First-principles data

Formula & Space group & System & Functional & Work function [eV] \\
\hline
orthorhombic Pd$_{3}$Au$_{3}$Cu$_{2}$(100) surface & No. 71 & 3.9 Å thick & HSE12 & 4.91 \\
hexagonal La$_{3}$Pt$_{2}$In$_{3}$(10-10) surface & No. 189 & 20.2 Å thick & AM05 & 2.37 \\
tetragonal CaZnGa$_{3}$(100) surface & No. 107 & 6.2 Å thick & HSE06 & 3.99 \\
CaAu2Al & Pnma & (100) surface, 3.7 Å film & HSE06 & 3.69 \\
Sr6Pt2Pd & P-31m & (11-20) surface, 11.0 Å film & PBEsol & 2.53 \\
monoclinic Ta$_{2}$Te$_{2}$Se & No. 12 & 2D slab, 2 ML & LDA & 5.06 \\
tetragonal ScFeAl$_{2}$(110) surface & No. 123 & 8.3 Å thick & r²SCAN+rVV10 & 3.80 \\
VTaC2 & C2/m & (100) surface, 19.4 Å film & TM & 3.92 \\